WC run on Al3As2Sb (P63mc, No. 186), (10-10) facet, 3.6 Å thick film (remark: doubtful: it includes the strain energy of another functional's geometry) finished: surface energy = 0.55 J/m2
HSEsol run on Al2Si2O7, (010) film, about 12 Å thick (on the ordered crystal's own axes), with In for the outermost Al finished: electron affinity = 2.84 eV
PBEsol run on CaAg2Ga2 (P4/nmm), (100) surface, 6.4 Å film (remark: doubtful) finished: density of states within about 0.2 eV of the Fermi level = 0.462 states/eV per atom
PBEsol+DMFT run on NbIr, (101) film, about 9 Å thick finished: largest lasting moment of a d shell in the paramagnet = 0.118 μB, largest instantaneous moment of a d shell = 1.748 μB, mass enhancement of the quasiparticles = 1.078
PBEsol run on TaMn2S6, Se substituting for S (next to 2 Mn and 1 Ta) in a sheet, 1 in 18 finished: lattice constant a = 3.279 Å, lattice constant b = 16.76 Å, height between the outermost atoms = 3.083 Å, mean distance from the doped site to its 3 nearest neighbours = 2.505 Å, change in area per atom = 0.295 %
LDA run on Hf2RuAu6 (C2/m, No. 12), (001) facet, 12.4 Å thick film finished: work function = 4.60 eV
HSE06 run on cubic Laves phase TiCr2, Sb_{Cr}, 1-in-16 replacement finished: substitution energy = -0.99 eV
MS1 run on CuTeSeCl (P21/c, No. 14), two-dimensional structure, 3-layer slab finished: ionization potential = 5.22 eV